First-principles data

formula	space group	theory	result
CuScSnSe3	Cmcm	r2SCAN meta-GGA	mean atomic volume 22 A^3/atom
La2RuPt3Ge4	P-4m2	r2SCAN meta-GGA	lightness (L*) 76; a* value 1; b* (CIELAB color) 2; chroma C* 2
C9H16O5S	P21	r2SCAN+rVV10	effective hole mass parallel to b 18 m₀
K4CuZn3F12	I4/mmm	r2SCAN+U	E_hull 6 meV per atom; density ρ 4.04 g/cc